Simulation summary

## pristine Pd(111), C atom (in C6H18N3Si; bonded to 3 H and N; 3.3 Å above the adsorbate-free surface's top heavy atom) of reacted SiH(NMe2)3 (split into C6H18N3Si (on Pd) and H (on Pd)), 0.95 nm⁻² coverage
PBEsol ΔSCF on r2SCAN+rVV10 geometries results
remark: not checked against measurements; other products may be lower
ΔBE(C 1s) vs. C bonded to 3 H and N in SiH(NMe2)3(g) (adsorbate-free surface work function added): -0.58 eV

## a-Ga-Zn-O (cation ratio Ga:Zn = 1:5), Ga atom (with a share of the trapped electrons; neighbours O at 1.89, 1.90 and 1.90 Å; nearest metal Zn at 2.42 Å; 1.62 Å from the defect) at an O vacancy (charge 0; the missing O was bonded to 1 Ga and 3 Zn; nearest metals Zn at 1.6 Å, Ga at 1.6 Å, Zn at 2.4 Å, Zn at 2.4 Å and Ga at 3.2 Å)
r2SCAN results
remark: such values missed their lab check; a learned potential made the glass
⁷¹Ga C_Q: -22.7 MHz
EFG asymmetry parameter η: 0.64

## PtS2 monolayer on a polar CuGaP2Se6 monolayer, (√3×√3)R30° on (1×1), polar layer strained to fit, with PtS2 on its Cu-free face and its dipole pointing away from that face
rev-vdW-DF2 results
remark: not checked against measurements; the polarity is only the starting one, as the polar layer doesn't keep both
V(top vacuum) − V(bottom vacuum): -0.473 V

## single Ca atom on free-standing 1H-MoS2 monolayer with a double O_S substitution at one S column
r2SCAN+rVV10 results
remark: not checked against measurements; assumes that the spin changes freely
permeation barrier across the sheet, referenced to the landing site: 5.79 eV